{"formula": "wurtzite GaN with Mg on 16.7% of the cation sites and Si on 16.7% of the cation sites", "case": "stress-free, one quasi-random Ga32Mg8Si8N48 cell", "xc": "r2SCAN+rVV10", "theoretical density [g cm⁻³]": 5.172, "effective polar phonon frequency for E ⊥ c [cm^-1]": 564, "effective frequency of polar phonons polarised along c [cm^-1]": 540}